Calculated properties

Calculations on the elementary step CH3CH(CH3)OH* → CH3CH(CH3)O* + H* on EtCp-covered Ru(0001) (1.9 EtCp nm⁻²) (1.59 nm² cell) with RPBE//rev-vdW-DF2 (remark: any barrier to entering the layer is left out) yield an energy of the activated complex relative to the reactant in the gas phase of 0.97 eV.
With a collision-limit estimate on PBE0-D3(BJ) with Lindemann falloff, we obtain for the gas-phase reaction SiO → O + Si (remark: not checked against measurements) a decadic logarithm of the maximum rate coefficient in s⁻¹ at 300 °C in 100 Pa of N2 of -61.9.